Computed values

We ran r2SCAN+U, an upper bound on WMoO6 (space group R3) and found that its depth of the polar well is 49.9 meV per atom and its barrier to reversing the polarisation is 49.9 meV per atom.

We ran r2SCAN+U, an upper bound on β′-molybdenum trioxide (space group P2_1/c, monoclinic) and found that its depth of the polar well is 0.0 meV per atom and its barrier to reversing the polarisation is 0.0 meV per atom.

When ordered Mg0.4Zn0.6TiO3 (space group R-3, rhombohedral) is calculated with r2SCAN+U, an upper bound, the depth of the polar well is 0.0 meV per atom and the barrier to reversing the polarisation is 0.0 meV per atom.

We ran r2SCAN, an upper bound on SnRbF3 (space group Pnma, orthorhombic) and found that its depth of the polar well is 0.0 meV per atom and its barrier to reversing the polarisation is 0.0 meV per atom.

We ran r2SCAN+U, an upper bound on BiFeO3 (space group Cc) and found that its depth of the polar well is 58.9 meV per atom and its barrier to reversing the polarisation is 73.0 meV per atom.

We ran r2SCAN+U, an upper bound on MnLiF3 (space group R-3, rhombohedral) and found that its depth of the polar well is 0.0 meV per atom and its barrier to reversing the polarisation is 0.0 meV per atom.

When Bi2Se2Cl7 (space group P4/n, tetragonal) is calculated with r2SCAN+D4, an upper bound, the depth of the polar well is 0.0 meV per atom and the barrier to reversing the polarisation is 0.0 meV per atom.